CuAsTeO6 (space group P-31c, #163); HSE06 hybrid DFT; calculated band-gap energy: 0.30 eV
Li3Sc2NpSe6 (space group C2/m, #12); HSE06 hybrid DFT; calculated band-gap energy: 1.60 eV
HfTi2Ni (space group P4/mmm, #123); r2SCAN meta-GGA; calculated band-gap energy: 0.00 eV
Bi2ZnCrO6 (space group P1); HSE06 hybrid DFT; calculated band-gap energy: 1.90 eV
Sr2PdPtN2 (space group Pmmm, #47); HSE06 hybrid DFT; calculated band-gap energy: 0.00 eV
Cs2ZnV3F12 (space group R-3m); HSE06 hybrid DFT; calculated band-gap energy: 0.00 eV
ordered NaBa0.5Sr0.5Br3 (space group R3, #146); HSE06 hybrid DFT; calculated band-gap energy: 5.64 eV
GdSeF (space group P4/nmm, #129); HSE06 hybrid DFT; calculated band-gap energy: 1.82 eV
CsGdHgSe3 (space group Cmcm, #63); HSE06 hybrid DFT; calculated band-gap energy: 2.35 eV [lab value: band gap = 2.54 eV (orthorhombic, single crystal, (010) face)]
CuCoS2 (space group P21/m, #11); HSE06 hybrid DFT; calculated band-gap energy: 1.28 eV
NaEu(SO4)2 (space group P21/m, #11); HSE06 hybrid DFT; calculated band-gap energy: 2.57 eV
Cs4Ca3Cl10 (space group I4/mmm, #139); HSE06 hybrid DFT; calculated band-gap energy: 6.65 eV